Task: estimate the r2SCAN meta-GGA result for a neutral Al vacancy (site 2 of 2) in Sc12ZrAl3 [P4/mmm] (32-atom cell, from the pure elements).
Answer: formation energy 3.5 eV

Q: What does MACE-MPA-0 (machine-learned potential) give for the neutral point defect Au_P in Au2 Ba6 P1 Pt1 [R3, rhombohedral] (40-atom cell, from the pure elements)?
A: The formation energy is 0.4 eV.

Task: estimate the DFT (PBEsol) result for the neutral point defect V_Cu in Cu1 Ni1 Ru2 [P2/m, monoclinic] (32-atom cell, from the pure elements).
Answer: formation energy 1.8 eV

Q: What does HSE06 hybrid DFT give for a neutral Sb vacancy (site 1 of 2) in Sc6AsP2Sb3 [C2/m] (36-atom cell, from the pure elements) (remark: doubtful: it includes the strain energy of another functional's geometry)?
A: The formation energy is 2.7 eV.

Task: estimate the r2SCAN meta-GGA result for the neutral point defect Inᵢ in Al1 As5 In7 Sb3 [Pm, monoclinic] (32-atom cell, from the pure elements) (remark: doubtful).
Answer: formation energy 2.6 eV

Task: estimate the r2SCAN+rVV10 result for the neutral point defect Hᵢ in Au4 Ni3 [I4/mmm, tetragonal] (35-atom cell, Ni-rich) (remark: doubtful: it includes the strain energy of another functional's geometry).
Answer: formation energy 0.0 eV

Q: What does DFT (PBEsol) give for the neutral point defect V_P (site 2 of 3) in In2 P1 Sb1 [Pm, monoclinic] (24-atom cell, from the pure elements)?
A: The formation energy is 2.2 eV.

Task: estimate the PET-OMat-S+D3(BJ) (machine-learned potential) result for the neutral point defect V_Se (site 3 of 3) in Hf1 S1 Se3 Zr1 [P2/m, monoclinic] (24-atom cell, from the pure elements).
Answer: formation energy 3.4 eV